With r2SCAN, we obtain for LiCd2GaTe4 (I-42m) a lowest zone-center optical phonon frequency (negative if imaginary) of 43.47 1/cm, an average ε_∞ of 7.006 and a static refractive index n(0) averaged over directions of 2.647.